First-principles data

- Ba2PdSn6 (space group P-3m1), (10-10) surface, 5.9 Å film: r²SCAN+SOC density of states within about 0.2 eV of the Fermi energy 0.400 states/eV per atom
- Al1 C2 Mg1 V4 (space group P6̄m2, hexagonal), neutral Al on the vanadium site (site 1 of 2), 32-atom cell, from the pure elements: optB88-vdW (remark: doubtful: it includes the strain energy of another functional's geometry) formation energy E_f 1.4 eV